Simulation summary

Calculations on Br5IRb2U (space group Cm) with r²SCAN+U yield an electrons per atom (filled shells, Rb 4p) of 6.0, a band centre from the valence band top (filled shells, Rb 4p) of -10.12 eV, an electrons per atom (filled shells, U 6d) of 2.3, an electrons per atom (filled shells, U 5f) of 2.8, a band centre from the valence band top (filled shells, U 5f) of -0.71 eV and an electrons per atom (filled shells, I 5p) of 5.4.

Calculations on Br2HgIK (space group P2_1/m) with r²SCAN+rVV10 yield an electrons per atom (filled shells, K 3p) of 6.0, a band centre from the valence band top (filled shells, K 3p) of -12.58 eV, an electrons per atom (filled shells, Hg 5d) of 10, a band centre from the valence band top (filled shells, Hg 5d) of -5.69 eV, an electrons per atom (filled shells, I 5p) of 5.5 and a band centre from the valence band top (filled shells, I 5p) of -1.14 eV.